Relaxed structures from a DFT study of Zn on Ga's site at the threading mixed (a+c) dislocation in GaN (P63mc)

They can include metastable forms and reference structures, such as a clean host or a free molecule. Learned potentials proposed many of the starting structures, and made any amorphous part.

The defect in the dipole's cell (Ga335N336Zn, net moment 1 μB), relaxed in r2SCAN:
672
Lattice="19.2073 -19.3712 2.4399 18.9034 19.3712 -3.2153 0 0 10.3674" pbc="T T T"
N 16.953 11.998 -1.858
N 21.713 9.216 -1.759
N 23.338 11.996 -1.785
N 15.477 14.851 -1.802
N 20.17 11.986 -1.749
N 18.728 14.77 -1.655
N 21.922 14.763 -1.633
Ga 28.068 7.45 -1.469
Ga 13.676 10.17 -1.544
Ga 15.296 7.294 -1.373
Ga 26.457 10.163 -1.359
N 20.63 17.537 -1.435
N 17.453 17.575 -1.445
Ga 16.893 10.122 -1.266
Ga 15.338 12.953 -1.309
Ga 24.923 7.432 -1.17
Ga 23.303 10.162 -1.165
Ga 24.941 12.916 -1.18
Ga 26.658 4.748 -1.062
Ga 18.551 7.353 -1.126
Ga 21.764 7.391 -1.064
Ga 20.117 10.135 -1.137
Ga 18.574 12.901 -1.122
Ga 21.776 12.909 -1.083
Ga 17.157 15.703 -0.996
Ga 20.345 4.616 -0.892
Ga 23.531 4.653 -0.905
Ga 20.361 15.674 -0.937
Ga 28.585 2.116 -0.728
Ga 19.084 18.456 -0.719
Ga 35.381 0.973 -0.646
Ga 32.349 1.162 -0.586
Ga 19.145 1.825 -0.607
Ga 22.307 1.868 -0.605
Ga 25.467 1.921 -0.65
N 32.559 4.755 -0.561
Ga 30.33 -0.477 -0.43
Ga 21.062 -0.926 -0.279
Ga 24.223 -0.885 -0.295
Ga 27.365 -0.793 -0.3
N 7.079 4.644 -0.284
Ga 34.145 3.799 -0.195
Ga 12.852 0.539 -0.123
Zn 31.113 3.474 -0.147
N 10.353 4.578 -0.111
N 8.86 7.4 -0.062
Ga 26.216 -3.625 0.042
Ga 9.883 0.843 0.031
Ga 3.573 0.922 0.043
Ga 6.734 0.915 0.036
N 31.304 -4.384 0.132
N 10.522 10.212 0.105
N 12.118 7.328 0.225
Ga 16.793 -3.799 0.313
Ga 29.496 -3.545 0.272
Ga 5.442 3.699 0.255
Ga 8.653 3.667 0.329
Ga 28.024 -6.369 0.369
N 13.717 4.412 0.409
Ga 7.207 6.472 0.45
N 13.721 10.184 0.429
N 28.043 7.387 0.466
Ga 11.926 3.577 0.56
Ga 10.427 6.416 0.642
N 15.33 7.286 0.6
N 26.426 10.156 0.583
Ga 31.273 -6.283 0.737
N 12.2 -4.769 0.716
N 16.918 10.125 0.7
N 15.374 12.973 0.658
Ga 15.398 -6.585 0.817
N 18.57 7.332 0.837
N 24.915 7.407 0.777
N 20.119 10.135 0.821
N 23.287 10.162 0.785
N 18.574 12.917 0.838
N 24.902 12.936 0.768
N 10.64 -7.434 0.876
N 17.134 4.507 0.941
N 26.64 4.671 0.878
N 21.77 7.374 0.89
Ga 12.08 9.209 0.872
N 21.754 12.926 0.871
N 33.476 -1.638 1.015
N 29.896 4.533 0.998
N 23.54 4.621 1.046
Ga 13.672 6.292 1.024
Ga 29.669 6.487 0.957
N 17.134 15.728 0.964
N 20.326 15.703 1.02
N 20.372 4.583 1.068
Ga 28.041 9.231 1.064
Ga 13.693 12.06 1.081
N 7.551 -7.389 1.241
Ga 13.844 -4.064 1.177
N 28.595 1.952 1.206
Ga 15.276 9.178 1.198
N 19.044 18.493 1.234
Ga 12.275 -6.582 1.322
N 9.224 -4.664 1.264
Ga 33.133 -3.522 1.267
N 35.358 1.034 1.313
N 32.23 1.357 1.338
N 25.491 1.869 1.309
N 16.015 1.637 1.362
N 19.172 1.781 1.352
N 22.334 1.834 1.352
Ga 16.954 6.403 1.416
Ga 26.524 6.518 1.362
Ga 18.511 9.202 1.415
Ga 24.888 9.245 1.36
Ga 16.933 11.985 1.357
Ga 23.344 11.991 1.448
Ga 15.449 14.805 1.408
Ga 10.698 -9.234 1.496
N 6.159 -4.608 1.497
N 30.3 -0.53 1.477
Ga 23.381 6.481 1.548
Ga 21.721 9.227 1.47
Ga 20.159 11.978 1.476
N 11.203 -1.983 1.562
Ga 15.613 3.509 1.6
Ga 28.174 3.76 1.564
Ga 20.194 6.453 1.567
Ga 18.704 14.747 1.567
Ga 21.904 14.747 1.596
N 8.058 -1.848 1.682
N 14.768 -1.362 1.708
N 17.907 -1.058 1.73
N 21.085 -0.965 1.677
N 24.246 -0.926 1.659
N 27.373 -0.874 1.652
Ga 35.143 -0.847 1.743
Ga 25.145 3.73 1.727
N 34.072 3.887 1.741
Ga 9.165 -6.502 1.778
Ga 10.83 -3.821 1.844
N 4.896 -1.832 1.757
N 12.835 0.569 1.807
Ga 18.816 3.654 1.761
Ga 22.004 3.7 1.795
Ga 17.43 17.538 1.781
Ga 20.603 17.514 1.793
Ga 32.115 -0.563 1.94
N 19.874 -3.752 2.023
N 23.034 -3.713 1.956
N 26.241 -3.681 2.003
N 3.595 0.944 1.998
N 6.758 0.941 1.99
N 9.898 0.884 1.982
Ga 27.128 0.997 2.049
Ga 30.32 1.47 2.024
N 23.069 -14.722 2.111
Ga 7.766 -3.707 2.133
Ga 17.672 0.829 2.115
Ga 20.806 0.91 2.097
Ga 23.963 0.947 2.078
Ga 33.854 2.033 2.109
N 19.9 -14.719 2.164
N 24.826 -11.966 2.245
N 21.621 -6.488 2.186
N 24.815 -6.461 2.177
N 29.514 -3.554 2.217
N 5.465 3.723 2.213
N 30.722 4.011 2.214
N 16.783 -14.661 2.317
N 21.625 -11.979 2.251
N 20.087 -9.247 2.341
N 23.266 -9.225 2.254
N 26.486 -9.194 2.322
N 28.058 -6.394 2.334
N 16.77 -3.884 2.251
Ga 4.63 -3.69 2.254
Ga 14.655 0.577 2.255
N 8.683 3.702 2.292
N 18.463 -11.968 2.392
N 18.468 -6.541 2.361
Ga 19.557 -1.887 2.447
Ga 22.717 -1.843 2.401
Ga 25.877 -1.805 2.408
Ga 29.055 -1.664 2.4
Ga 12.883 -1.404 2.407
Ga 9.707 -1.002 2.384
Ga 6.521 -0.929 2.448
N 7.23 6.491 2.41
Ga 19.622 -18.45 2.511
Ga 16.394 -2.037 2.535
Ga 3.347 -0.921 2.484
N 11.959 3.598 2.518
N 16.922 -9.263 2.589
Ga 32.487 4.718 2.603
N 10.462 6.434 2.609
Ga 21.472 -15.68 2.707
N 15.3 -11.951 2.681
N 31.34 -6.287 2.715
Ga 21.491 -4.625 2.693
Ga 24.667 -4.589 2.68
Ga 11.565 1.7 2.716
Ga 8.385 1.82 2.723
Ga 2.045 1.851 2.72
Ga 5.212 1.853 2.705
Ga 18.33 -15.67 2.8
Ga 23.217 -12.905 2.84
Ga 23.234 -7.373 2.843
N 15.332 -6.563 2.756
Ga 27.929 -4.494 2.816
N 12.115 9.201 2.845
Ga 20.051 -12.917 2.912
Ga 21.69 -10.154 2.923
Ga 24.871 -10.123 2.907
Ga 20.083 -7.413 2.94
Ga 26.442 -7.324 2.906
Ga 18.386 -4.688 2.854
Ga 7.096 4.617 2.937
N 29.508 6.598 2.89
Ga 28.083 -10.11 3.039
N 13.771 -9.249 2.984
N 13.724 -3.781 2.994
N 13.734 6.301 3.002
N 27.956 9.259 3.004
Ga 16.914 -12.887 3.112
Ga 18.54 -10.166 3.088
Ga 29.678 -7.269 3.148
Ga 10.358 4.534 3.101
N 13.715 12.069 3.055
N 12.163 -11.927 3.157
Ga 16.959 -7.449 3.216
N 33.111 -3.522 3.216
Ga 8.847 7.382 3.154
N 15.306 9.174 3.17
N 12.208 -6.531 3.261
Ga 15.314 -4.725 3.32
N 26.438 6.487 3.304
N 24.849 9.234 3.307
Ga 10.487 10.198 3.316
N 16.955 11.994 3.324
Ga 15.395 -10.168 3.406
N 10.633 -9.218 3.434
Ga 31.359 -4.42 3.373
N 16.978 6.382 3.382
Ga 12.077 7.302 3.434
N 18.525 9.196 3.377
N 21.71 9.216 3.423
N 20.171 11.985 3.434
N 23.337 11.996 3.398
N 15.483 14.836 3.379
Ga 13.782 -12.881 3.485
N 15.541 3.522 3.535
N 28.054 3.73 3.476
N 20.18 6.428 3.524
N 23.334 6.449 3.498
N 18.73 14.766 3.529
Ga 13.757 4.422 3.647
Ga 29.599 4.829 3.618
Ga 13.676 10.168 3.64
N 21.923 14.762 3.55
Ga 13.832 -7.455 3.651
N 9.104 -6.467 3.721
N 35.108 -0.811 3.694
N 18.768 3.623 3.719
N 21.943 3.656 3.748
N 25.055 3.679 3.674
Ga 28.014 7.487 3.713
N 20.633 17.534 3.749
N 17.456 17.566 3.739
Ga 12.258 -10.14 3.842
N 10.733 -3.739 3.78
Ga 15.294 7.293 3.811
Ga 26.445 10.175 3.823
N 32.083 -0.527 3.866
N 30.251 1.357 3.948
Ga 16.893 10.12 3.917
Ga 15.34 12.945 3.873
Ga 12.347 -4.732 3.961
N 23.904 0.894 4.033
N 27.078 0.966 4.006
N 33.841 2.093 4.046
Ga 24.905 7.431 4.013
Ga 20.114 10.135 4.047
Ga 23.298 10.163 4.018
Ga 24.937 12.92 4.003
Ga 10.707 -7.426 4.121
N 7.701 -3.661 4.078
N 17.624 0.79 4.064
N 20.754 0.861 4.05
Ga 26.582 4.726 4.132
Ga 18.546 7.353 4.057
Ga 21.755 7.392 4.119
Ga 18.574 12.899 4.062
Ga 21.775 12.909 4.101
N 4.582 -3.656 4.205
Ga 33.461 -1.703 4.242
N 14.619 0.551 4.188
Ga 17.084 4.558 4.154
Ga 17.156 15.697 4.186
Ga 20.361 15.672 4.246
N 12.829 -1.328 4.343
N 9.649 -0.952 4.344
Ga 20.332 4.616 4.292
Ga 23.498 4.651 4.281
N 19.508 -1.938 4.402
N 22.668 -1.892 4.355
N 25.834 -1.853 4.361
N 28.988 -1.75 4.356
N 3.299 -0.883 4.438
N 6.465 -0.884 4.404
N 19.632 -18.418 4.467
Ga 7.585 -7.401 4.478
Ga 9.255 -4.693 4.507
N 16.393 -2.111 4.485
Ga 35.336 0.985 4.538
Ga 25.452 1.911 4.534
Ga 28.58 2.085 4.464
Ga 19.086 18.452 4.463
N 21.444 -4.663 4.645
N 24.642 -4.62 4.639
Ga 32.171 1.349 4.623
Ga 15.989 1.713 4.584
Ga 19.142 1.824 4.576
Ga 22.3 1.866 4.579
N 32.516 4.815 4.58
N 21.482 -15.656 4.66
Ga 6.155 -4.627 4.731
Ga 30.318 -0.483 4.739
N 11.503 1.783 4.674
N 2.001 1.889 4.673
N 5.171 1.892 4.659
N 8.347 1.867 4.68
N 18.312 -15.634 4.751
N 23.227 -12.888 4.794
N 23.218 -7.386 4.798
N 18.315 -4.74 4.798
N 27.922 -4.541 4.786
Ga 11.151 -2.073 4.794
N 20.044 -12.899 4.862
N 21.679 -10.15 4.874
N 24.879 -10.119 4.865
N 20.044 -7.429 4.887
N 26.448 -7.339 4.87
Ga 8.028 -1.883 4.908
Ga 14.739 -1.281 4.945
Ga 21.06 -0.928 4.904
Ga 24.22 -0.892 4.887
Ga 27.36 -0.817 4.885
Ga 34.116 3.83 4.923
N 7.079 4.644 4.899
N 18.511 -10.16 5.032
N 28.107 -10.11 5.005
Ga 4.868 -1.855 4.985
Ga 17.887 -0.996 4.952
N 16.889 -12.853 5.055
N 29.713 -7.286 5.122
Ga 12.851 0.537 5.062
N 10.353 4.578 5.073
N 8.86 7.4 5.121
Ga 18.094 -17.497 5.222
N 16.899 -7.469 5.158
Ga 23.01 -3.681 5.183
Ga 26.212 -3.636 5.227
Ga 9.883 0.842 5.214
Ga 3.57 0.921 5.226
Ga 6.733 0.913 5.219
Ga 23.097 -14.749 5.34
N 15.349 -10.155 5.346
N 15.204 -4.808 5.256
N 31.306 -4.391 5.321
Ga 19.862 -3.713 5.255
N 10.522 10.213 5.289
Ga 19.931 -14.753 5.398
N 13.718 -12.797 5.424
Ga 21.62 -6.464 5.418
Ga 24.798 -6.433 5.404
Ga 5.441 3.698 5.438
N 12.118 7.328 5.409
Ga 21.65 -11.991 5.484
Ga 24.833 -11.976 5.471
Ga 23.271 -9.216 5.484
Ga 26.472 -9.189 5.544
Ga 16.794 -3.798 5.496
Ga 29.489 -3.54 5.45
Ga 8.652 3.666 5.513
N 29.564 4.845 5.54
Ga 16.805 -14.696 5.565
Ga 18.506 -11.989 5.63
Ga 20.112 -9.241 5.577
N 13.764 -7.47 5.59
Ga 18.493 -6.513 5.601
Ga 28.022 -6.374 5.554
Ga 31.188 3.846 5.632
N 13.716 4.412 5.592
Ga 7.207 6.472 5.634
N 27.97 7.493 5.648
N 13.721 10.184 5.613
Ga 11.926 3.577 5.744
N 12.192 -10.113 5.78
Ga 16.974 -9.271 5.829
Ga 10.426 6.416 5.826
N 15.329 7.286 5.784
N 26.402 10.192 5.769
N 15.375 12.967 5.842
Ga 15.367 -11.98 5.922
Ga 31.272 -6.288 5.92
N 12.2 -4.769 5.899
N 16.917 10.124 5.883
Ga 15.398 -6.586 5.999
Ga 29.63 6.657 6.037
N 18.567 7.333 6.021
N 24.891 7.423 5.959
N 20.115 10.136 6.004
N 23.277 10.17 5.968
N 18.573 12.916 6.022
N 24.892 12.95 5.952
N 10.638 -7.429 6.06
N 17.132 4.508 6.125
N 26.584 4.706 6.076
N 21.762 7.377 6.074
Ga 12.079 9.209 6.056
N 21.749 12.929 6.054
N 17.134 15.723 6.147
Ga 13.841 -9.263 6.221
N 33.483 -1.676 6.198
N 23.524 4.626 6.234
Ga 13.672 6.291 6.208
N 20.325 15.703 6.203
N 20.365 4.584 6.253
Ga 28.018 9.294 6.262
Ga 13.692 12.06 6.265
Ga 12.262 -11.9 6.415
N 7.547 -7.382 6.421
N 9.224 -4.662 6.447
Ga 13.844 -4.065 6.357
Ga 33.13 -3.548 6.435
N 28.65 2.047 6.426
Ga 15.275 9.177 6.381
N 19.043 18.492 6.418
Ga 12.274 -6.581 6.505
N 35.391 1.016 6.491
N 16.015 1.638 6.545
N 19.172 1.783 6.535
N 22.336 1.837 6.536
N 25.496 1.885 6.49
Ga 26.506 6.558 6.544
Ga 24.878 9.259 6.543
Ga 16.933 11.982 6.542
N 32.309 1.258 6.564
Ga 28.195 3.869 6.619
Ga 16.952 6.403 6.6
Ga 18.51 9.202 6.599
Ga 23.339 11.997 6.632
Ga 15.452 14.796 6.593
Ga 10.686 -9.23 6.675
N 6.159 -4.605 6.679
N 11.204 -1.983 6.745
N 30.283 -0.466 6.672
Ga 23.372 6.486 6.733
Ga 21.716 9.229 6.654
Ga 20.157 11.979 6.66
N 24.246 -0.921 6.842
N 27.371 -0.842 6.83
Ga 15.612 3.509 6.784
Ga 20.19 6.454 6.751
Ga 18.704 14.745 6.75
Ga 21.903 14.749 6.779
N 4.897 -1.831 6.94
N 8.059 -1.847 6.865
N 14.77 -1.359 6.891
N 17.909 -1.055 6.913
N 21.086 -0.964 6.861
Ga 35.143 -0.857 6.921
Ga 18.813 3.654 6.945
Ga 25.131 3.739 6.916
N 34.151 3.866 6.868
Ga 9.161 -6.499 6.961
Ga 10.829 -3.82 7.028
N 12.835 0.568 6.991
Ga 21.997 3.701 6.98
Ga 17.431 17.532 6.962
Ga 20.602 17.513 6.976
N 23.035 -3.71 7.139
Ga 32.111 -0.599 7.082
N 18.05 -17.454 7.172
N 19.876 -3.749 7.207
N 26.243 -3.666 7.189
N 3.601 0.943 7.181
N 6.76 0.941 7.174
N 9.899 0.884 7.166
Ga 27.163 1.04 7.202
N 19.897 -14.719 7.346
N 23.068 -14.722 7.294
Ga 7.765 -3.705 7.316
Ga 17.673 0.83 7.298
Ga 20.808 0.91 7.28
Ga 23.972 0.952 7.259
Ga 30.458 1.61 7.269
Ga 33.899 2.018 7.265
N 21.626 -11.978 7.435
N 24.826 -11.965 7.429
N 23.268 -9.223 7.438
N 21.623 -6.486 7.37
N 24.817 -6.455 7.361
N 16.773 -3.878 7.433
Ga 4.63 -3.689 7.437
N 29.514 -3.533 7.399
Ga 14.655 0.578 7.439
N 5.47 3.723 7.397
N 16.782 -14.645 7.501
N 20.09 -9.245 7.524
N 26.487 -9.191 7.506
N 18.472 -6.537 7.544
N 28.059 -6.386 7.52
N 8.685 3.702 7.476
N 18.468 -11.964 7.574
Ga 19.558 -1.885 7.631
Ga 22.719 -1.84 7.584
Ga 25.883 -1.786 7.588
Ga 29.057 -1.631 7.566
Ga 12.885 -1.407 7.591
Ga 9.708 -1.002 7.567
Ga 6.521 -0.928 7.632
N 31.123 3.691 7.569
N 7.232 6.492 7.594
Ga 19.609 -18.447 7.693
Ga 16.396 -2.033 7.718
Ga 3.348 -0.922 7.667
N 11.959 3.598 7.702
N 16.931 -9.253 7.772
N 10.463 6.434 7.793
Ga 21.47 -15.68 7.888
N 15.319 -11.929 7.865
N 15.339 -6.55 7.938
N 31.339 -6.287 7.898
Ga 21.493 -4.623 7.876
Ga 24.671 -4.581 7.862
Ga 11.565 1.7 7.899
Ga 8.387 1.82 7.906
Ga 2.053 1.85 7.902
Ga 5.215 1.853 7.888
Ga 32.715 4.69 7.891
Ga 18.322 -15.668 7.98
Ga 23.218 -12.905 8.023
Ga 23.236 -7.37 8.026
Ga 18.388 -4.685 8.037
Ga 27.934 -4.482 7.995
N 29.563 6.579 7.994
N 12.116 9.203 8.029
Ga 20.052 -12.917 8.094
Ga 21.692 -10.153 8.107
Ga 24.873 -10.122 8.091
Ga 20.086 -7.411 8.123
Ga 26.444 -7.32 8.09
Ga 7.098 4.617 8.121
Ga 28.083 -10.109 8.223
N 13.785 -9.221 8.162
N 13.725 -3.772 8.174
N 13.736 6.302 8.186
N 27.975 9.238 8.204
N 13.715 12.073 8.239
Ga 16.921 -12.878 8.298
N 12.2 -11.849 8.348
Ga 18.544 -10.162 8.271
Ga 29.678 -7.267 8.332
Ga 10.359 4.534 8.285
Ga 8.849 7.384 8.338
Ga 16.964 -7.441 8.399
N 12.211 -6.519 8.445
N 33.116 -3.539 8.395
Ga 29.845 4.785 8.414
N 15.307 9.176 8.354
Ga 15.318 -4.714 8.502
N 26.464 6.502 8.485
N 24.854 9.235 8.49
Ga 10.487 10.2 8.5
Ga 15.403 -10.147 8.586
N 10.629 -9.194 8.618
Ga 31.354 -4.418 8.553
N 16.981 6.382 8.567
Ga 12.079 7.303 8.618
N 18.526 9.197 8.561
Ga 13.8 -12.825 8.661
N 15.545 3.523 8.72
N 28.243 3.857 8.689
N 20.186 6.429 8.709
N 23.35 6.451 8.684
Ga 13.841 -7.434 8.834
Ga 13.76 4.423 8.832
N 9.1 -6.456 8.905
N 35.102 -0.822 8.876
N 18.777 3.625 8.904
N 21.967 3.661 8.935
N 25.119 3.697 8.863
Ga 12.273 -10.079 9.031
N 10.733 -3.734 8.964
N 32.063 -0.596 9.031
Ga 12.349 -4.721 9.145
N 17.627 0.791 9.248
N 20.76 0.864 9.234
N 23.919 0.906 9.215
N 27.104 1.006 9.159
N 33.896 2.08 9.216
Ga 10.707 -7.406 9.304
N 7.698 -3.655 9.263
N 30.388 1.52 9.264
Ga 17.089 4.559 9.338
N 4.578 -3.651 9.389
Ga 33.466 -1.75 9.413
N 14.62 0.552 9.372
N 22.672 -1.886 9.538
N 25.842 -1.832 9.543
N 28.984 -1.701 9.516
N 12.829 -1.327 9.528
N 9.648 -0.949 9.527
N 19.646 -18.424 9.647
N 19.51 -1.936 9.585
N 3.297 -0.881 9.622
N 6.463 -0.882 9.588
Ga 7.574 -7.377 9.666
Ga 9.253 -4.685 9.691
N 16.394 -2.111 9.669
N 21.495 -15.658 9.842
N 21.446 -4.66 9.829
N 24.647 -4.611 9.822
Ga 15.99 1.713 9.768
N 5.173 1.893 9.843
N 18.347 -15.642 9.93
Ga 6.152 -4.618 9.916
N 11.503 1.784 9.858
N 2.007 1.89 9.856
N 8.348 1.868 9.863
N 20.052 -12.898 10.045
N 23.231 -12.887 9.978
N 24.881 -10.117 10.049
N 23.22 -7.383 9.981
N 18.315 -4.739 9.982
N 27.927 -4.527 9.967
Ga 11.151 -2.069 9.979
N 21.681 -10.148 10.058
N 20.045 -7.427 10.07
N 26.45 -7.334 10.054
Ga 8.027 -1.88 10.092
Ga 14.739 -1.281 10.129
Ga 17.887 -0.996 10.136
N 16.904 -12.857 10.241
N 18.514 -10.159 10.216
N 28.108 -10.108 10.189
Ga 4.867 -1.852 10.169
N 16.899 -7.468 10.342
N 29.714 -7.282 10.306
Ga 18.114 -17.504 10.398
N 15.202 -4.807 10.439
Ga 19.862 -3.712 10.439
Ga 23.011 -3.677 10.366
Ga 23.104 -14.748 10.523
N 15.352 -10.156 10.528
Ga 19.95 -14.753 10.581
N 13.75 -12.836 10.604
Ga 21.622 -6.462 10.602
Ga 24.8 -6.428 10.587
Ga 16.852 -14.707 10.737
Ga 21.654 -11.99 10.668
Ga 24.835 -11.974 10.655
Ga 23.272 -9.214 10.668
Ga 26.473 -9.186 10.727
Ga 18.516 -11.987 10.815
Ga 20.114 -9.24 10.761
N 13.764 -7.471 10.775
Ga 18.493 -6.512 10.785
N 12.205 -10.119 10.97
Ga 16.978 -9.271 11.014
Ga 15.386 -11.979 11.106
Ga 13.85 -9.262 11.412
Ga 12.305 -11.911 11.587
N 18.071 -17.457 12.352
